Calculated properties

According to HSE06, the (100) InGa₄P₂As₃ surface [No. 119] (4.0 Å thick film) has a surface energy of 0.54 J/m².
According to r²SCAN, YZn₂Ge₂ [No. 63] has a mean atomic volume of 18.4 Å³/atom.
According to PBEsol, Y_U in UCuSb [No. 194] (1/12 substitution) has a substitution energy of -0.88 eV.
At the MS0 level, Mo_Al in chalcopyrite copper aluminium ditelluride (1/8 substitution) (remark: doubtful: it includes the strain energy of another functional's geometry) shows a substitution energy of 3.11 eV.
According to HSE06, In_Al in MoCuAl₂ [No. 123] (x_In = 25%) has an electronic density of states near the Fermi level (within about 0.4 eV) of 0.256 states/eV per atom, a spin polarization around the Fermi energy of 23.73 %, a total spin moment per cell of 1.416 μ_B and a maximum atom-resolved spin moment of 0.653 μ_B.
According to r2SCAN+D3(BJ)-ATM, Ag_Ti in ZrGa2-type TiAl₂ (x_Ag = 5.56%) has an electronic density of states near the Fermi level (within about 0.4 eV) of 0.439 states/eV per atom.
According to optB86b-vdW, Mn_Pb in alpha-plumbous oxide (1/16 substitution) has a calculated largest E_g near the Fermi energy of 1.042 eV and a calculated HOMO-LUMO energy gap ΔE_HL of 0.000 eV. When undoped PbO (tetragonal, P4/nmm) is measured, the band gap is 1.9 eV (indirect).
At the r2SCAN+D3(BJ) level, a 2D sheet of Hf₃Zr₂S₈Te₂ [No. 8] (2-layer stack) shows a valence band maximum below the vacuum level of 5.31 eV.
According to r2SCAN+SOC, Ta_Nb in Nb₂IrRh [No. 123] (1/16 substitution) has an electronic density of states near the Fermi level (within about 0.4 eV) of 0.791 states/eV per atom.
According to HISS, the (112̄0) Zr₂Se surface [No. 194] (6.9 Å thick film) has a work function Φ of 3.57 eV.
At the HSE06 level, Sb_Ge in Mn₂Ge [No. 194] (1/12 substitution) shows an electronic density of states near the Fermi level (within about 0.4 eV) of 0.317 states/eV per atom, a spin polarization around the Fermi energy of -29.16 %, a total spin moment per cell of 79.16 μ_B and a maximum atom-resolved spin moment of 3.550 μ_B.
According to MACE-MPA-0 (machine-learned potential), GePTe₃ [No. 11] (remark: doubtful: it includes the strain energy of another functional's geometry) has a formation energy per atom of 0.04 eV per atom.
According to HSE06, the (010) surface of Fe5Sn [C2/m] (8.2 Å film) has an electronic density of states near the Fermi level (within about 0.2 eV) of 0.338 states/eV per atom, a spin polarization around the Fermi energy of -29.29 % and a maximum atom-resolved spin moment of 3.178 μ_B.
According to HSE12, AgInSTe [No. 9] has a calculated direct band gap of 1.452 eV.
According to r²SCAN, V_Co (q = 0) (next to 8 Co and 4 Ir) in TiIrCo₆ [No. 123] (supercell of 32 atoms) (remark: doubtful) has an electronic density of states near the Fermi level (within about 0.4 eV) of 0.832 states/eV per atom, a spin polarization around the Fermi energy of -56.11 %, a total spin moment per cell of 38.37 μ_B and a maximum atom-resolved spin moment of 1.944 μ_B.
At the HISS level, V₄Rh₄Co [No. 139] shows an electronic density of states near the Fermi level (within about 0.2 eV) of 0.611 states/eV per atom.
At the r²SCAN level, the (100) surface of GdIr2Si2 [I4/mmm] (6.1 Å film) (remark: not the ground state) shows a magnetization M of 1.47 μ_B/atom.
At the LDA level, MgZnAgF5 [Cmc21] shows a mean atomic volume of 12.1 Å³/atom.
According to PBEsol+D3, La₂SnO₅ [No. 55] has a calculated direct band gap of 1.935 eV.
According to r2SCAN+rVV10, Mn_Ti in ilmenite-type magnesium titanium trioxide (1/14 substitution) has a total spin moment per cell of 3 μ_B and a maximum atom-resolved spin moment of 2.599 μ_B.
According to r²SCAN, In_Au (next to 6 Au and 8 La) in La₂Au₃ [No. 139] (1/15 substitution) has a unit cell dimension a of 3.889 Å, a c-axis lattice parameter of 16.87 Å, an average of the 14 shortest interatomic distances from the doping site of 3.495 Å and a change in average atomic volume of 1.415 %.
According to PBEsol, the (101) TiNiCu₂ surface [No. 129] (8.8 Å thick film) has an electronic density of states near the Fermi level (within about 0.2 eV) of 0.705 states/eV per atom.
According to LDA, Cr₃Au₅ [No. 65] (remark: not the ground state) has an electronic density of states near the Fermi level (within about 0.4 eV) of 0.928 states/eV per atom, a spin polarization around the Fermi energy of 43.39 % and a maximum atom-resolved spin moment of 3.530 μ_B.
According to HISS, InGa₂Al₂Sb₅ [No. 8] has a calculated direct band gap of 1.486 eV and a harmonic mean of the directional hole effective masses of 0.145 mₑ.